Computed values

PBEsol on r²SCAN+rVV10 geometries predicts that a slab model of the orthorhombic Pca21 HfO2 (111) surface (free-standing, 5 cation layers) (c-axis polarization, 1 HF added to each side of the slab, in-plane cell area 45 Å²) (remark: not checked against measurements) has a total energy of the corresponding bulk phase relative to the bulk m-phase (P21/c) of 60.0 meV per cation.